Computed values

Formula & Symmetry & Method & Volume [Å³/atom] \\
\hline
SrAcAlS$_{4}$ & P2$_{1}$/m, No. 11 & r²SCAN+rVV10 & 25.1 \\
Fe$_{2}$Ni$_{8}$In & C2/m, No. 12 & r²SCAN & 11.6 \\
Y$_{2}$CuSb & Amm2, No. 38 & r²SCAN & 24.6 \\
Cu5F8 & C2/m & r²SCAN+U & 11.9 \\
Y$_{4}$FeB$_{14}$ & P4/mnc, No. 128 & r²SCAN & 10.3 \\
Sr2RhF7 & P21/c & r²SCAN & 13.9 \\
NbFe$_{2}$ & Fd$\bar{3}$m, No. 227 & r²SCAN & 13.7 \\
Sr$_{2}$Ca$_{7}$Mg$_{2}$ & C2/m, No. 12 & r²SCAN & 41.5 \\
Y$_{4}$Co$_{3}$Ga & Pmm2, No. 25 & r²SCAN & 21.6 \\
Ag$_{5}$TeS$_{6}$ & C2/m, No. 12 & r²SCAN & 19.4 \\
Ti$_{5}$MnSb$_{2}$ & I4/mcm, No. 140 & r²SCAN & 17.7 \\
PbBiNpO$_{6}$ & P4$_{2}$nm, No. 102 & r²SCAN & 17.3 \\
MnAu12Al6 & R-3 & r²SCAN & 17.6 \\
C$_{15}$H$_{10}$F$_{3}$N$_{5}$O$_{2}$ & P$\bar{1}$, No. 2 & r²SCAN+rVV10 & 9.9 \\
MgNi2O4 & Pbcm & r²SCAN+U & 9.0 \\
Ba2PtAu6Zn & C2/m & r²SCAN & 24.3 \\